DFT results

amorphous In-Ga-Zn oxide (In:Ga:Zn = 1:3:2), O atom (bonded to 2 Ga and 1 Zn at 1.86 to 1.98 Å) (the lower in coupling of 2 such), defect-free, quenched sample 4 by r2SCAN with semicore states (remark: such values missed their lab check; a learned potential made the glass) → quadrupole coupling C_Q of ¹⁷O 3.70 MHz